Ga4 In2 S3 Te3, atomically thin sheet by TASK (remark: doubtful) → conduction band minimum below the vacuum level 3.5 eV
zinc-blende BeO, (110) surface plane, 5.4 Å film by HSE06 → conduction band minimum below the vacuum level 1.2 eV; vs experimental value: BeO (P63mc): electron affinity 1.5 eV
Cd2Hg2SSe3 in P3m1, (11-20) surface, 8.6 Å film by r2SCAN → conduction band minimum below the vacuum level 4.5 eV
As2 La3 P1 in Immm, orthorhombic, (001) surface plane, 12.9 Å film by r2SCAN → conduction band minimum below the vacuum level 3.4 eV
ordered Sc0.2In0.8N in Cm, monoclinic, (010) surface plane, 5.3 Å film by PBEsol → conduction band minimum below the vacuum level 4.2 eV
YAgSnTe3 (yttrium silver tin telluride) in P21/m, monoclinic, (110) surface plane, 7.6 Å film by HSE06 → conduction band minimum below the vacuum level 3.7 eV
Ta2VO6 (tantalum vanadium oxide) in C2/m, monoclinic, (010) surface plane, 5.6 Å film by TM → conduction band minimum below the vacuum level 2.8 eV
CsBeF3 (cesium beryllium fluoride) in P212121, orthorhombic, (100) surface plane, 7.2 Å film by sX-LDA → conduction band minimum below the vacuum level 0.8 eV
BiBr3 (bismuth bromide) in P21/c, monoclinic, atomically thin sheet, 1 layer by PBE0@PBE → conduction band minimum below the vacuum level 3.6 eV
CaCO3 in P-1, (001) surface, 6.2 Å film by r2SCAN → conduction band minimum below the vacuum level 1.0 eV
CoC4N2H4Cl2, P_C defect in a sheet, 1 in 8 by PBEsol (remark: doubtful) → conduction band minimum below the vacuum level 4.5 eV
RbK2OsO4 (rubidium potassium osmium oxide) in I-4m2, tetragonal, (100) surface plane, 6.3 Å film by LDA+SOC → conduction band minimum below the vacuum level 3.1 eV
ordered InTe0.5S0.5 in R3m, rhombohedral, atomically thin sheet, 2 layers by r2SCAN+SOC (remark: doubtful) → conduction band minimum below the vacuum level 5.0 eV
Al2 As1 In3 Sb4 in C2, monoclinic, (100) surface plane, 14.9 Å film by PBEsol → conduction band minimum below the vacuum level 4.1 eV
LiO2Cl, sheet by r2SCAN → conduction band minimum below the vacuum level 1.5 eV
TlI3 (thallium iodide) in Pnma, orthorhombic, (001) surface plane, 14.4 Å film by HSE06 → conduction band minimum below the vacuum level 4.1 eV
Ge1 O2 in Pnma, orthorhombic, (100) surface plane, 9.7 Å film by LDA → conduction band minimum below the vacuum level 4.6 eV
CdSn3Se4 (cadmium tin selenide) in R-3m, rhombohedral, (10-10) surface plane, 3.6 Å film by r2SCAN → conduction band minimum below the vacuum level 4.3 eV
BaPdS2 (barium palladium sulfide), thin (110)-oriented layer, about 11 Å thick, with Ca for the outermost Ba by HSE06 → conduction band minimum below the vacuum level 3.5 eV
BaAu2SnS4 in I222, (010) surface, 11.5 Å film by PBEsol+D3(BJ) → conduction band minimum below the vacuum level 4.4 eV
Ge4 Se4 Sn1 Te1 in R3m, rhombohedral, (11-20) surface plane, 4.0 Å film by HSE06 → conduction band minimum below the vacuum level 3.7 eV
Fr4RbBr5 (francium rubidium bromide) in Immm, orthorhombic, (001) surface plane, 12.8 Å film by r2SCAN → conduction band minimum below the vacuum level 1.6 eV
Y2PtTe (yttrium platinum telluride) in R3m, rhombohedral, (11-20) surface plane, 6.2 Å film by HSE06 → conduction band minimum below the vacuum level 3.2 eV
ordered Mg0.5Zn0.5Te in I-42d, tetragonal, (110) surface plane, 20.0 Å film by PBEsol+D3(BJ) → conduction band minimum below the vacuum level 3.6 eV
In2PbF4 in I4/mmm, sheet, 1 layer by HSE06 → conduction band minimum below the vacuum level 2.3 eV
S1 Sb4 Se1 Te4, atomically thin sheet by HSE06 (remark: doubtful) → conduction band minimum below the vacuum level 4.0 eV
LiBeAs (lithium beryllium arsenide) in P63mc, hexagonal, (11-20) surface plane, 9.6 Å film by r2SCAN+D4 → conduction band minimum below the vacuum level 3.1 eV
hexagonal perovskite RbCoCl3 in P63/mmc, (11-20) surface, 10.4 Å film by r2SCAN (remark: doubtful: the run may have ended in a false, metastable or unconverged electronic or spin state) → conduction band minimum below the vacuum level 4.8 eV
CuSbS in Pnma, (010) surface, 5.9 Å film by HISS → conduction band minimum below the vacuum level 4.2 eV
Ge1 Se1 Te1 in P21/m, monoclinic, atomically thin sheet, 1 layer by LDA → conduction band minimum below the vacuum level 4.6 eV
Pb3 Se2 Sn2 Te3 in C2/m, monoclinic, (100) surface plane, 19.1 Å film by LDA → conduction band minimum below the vacuum level 4.4 eV
Pb3 Se1 Te2 in C2/c, monoclinic, (010) surface plane, 20.2 Å film by HISS → conduction band minimum below the vacuum level 4.0 eV